Task: estimate the the study of doping limits (r2SCAN, against HSE06's band edges) result for orthorhombic BaGe2.
Answer: n-type dopability limit below the conduction-band minimum (CBM) -0.561 eV and p-type Fermi-level pinning energy above the valence-band maximum -0.30 eV

Task: estimate the r2SCAN (on a learned potential's structures, which DFT didn't relax again where its forces were small, with any size correction from that potential's own relaxations) result for cuspidine-type Ga2Gd4O9.
Answer: interstitial Cu migration barrier along the lowest-energy path 0.745 eV

Q: What does DFT-r2SCAN give for MoPt5 (Cmmm)?
A: The crystal density is 19.41 g/cm3, the energy relative to competing phases is 40 meV per atom and the cohesive energy is 5.88 eV/atom.

Task: estimate the DFT-r2SCAN result for LiY2Si2 (P4/mbm).
Answer: largest site-resolved magnetic moment 0.09 Bohr magnetons, saturation magnetization 0.08 T and spin polarization ratio at the Fermi energy (absolute value) 36 %

Q: What does r2SCAN+rVV10 give for Er2Mo2C3 (erbium molybdenum carbide) (C2/m, no. 12)?
A: The bulk modulus K is 176 GPa.

Q: What does DFT-r2SCAN give for As2SSc5 (Pnma, no. 62)?
A: The calculated electronic band gap is 0.00 eV.

Task: estimate the r2SCAN with the RPA's correction result for DyNiSi2 (Cmcm).
Answer: average E_f of a set of vacancies after RPA correction 1.93 eV

Q: What does DFT-HSE06 give for Cs24Cr7NbO28 (cesium chromium niobium oxide) (P1, no. 1)?
A: The cell volume per atom is 24.2 Å3/atom.